Computed values

Task: estimate the r²SCAN result for a dilute P solute in Fe5Al8 (I-43m) (remark: it replaces Al).
Answer: dissolution enthalpy under solute-saturated conditions 1.32 eV and volume change ΔV -2.9 Å³ per solute atom

Q: What does r2SCAN with HSE06 band edges give for Rb on Tm's site in RbTmO2 (R-3m) (remark: further charges may be stable)?
A: The FWHM at 300 K of the luminescence from electron capture by a centre of charge -1 is 0.57 eV.